| formula | symmetry | case | theory | length of the shortest B–N bond at the defect center [angstrom] | total spin magnetic moment [μB] |
|---|---|---|---|---|---|
| wurtzite GaN | P63mc | B on Ga's site next to Cd on Ga's site, charge -1, C1 symmetry | DFT-r2SCAN | 1.573 | 0 |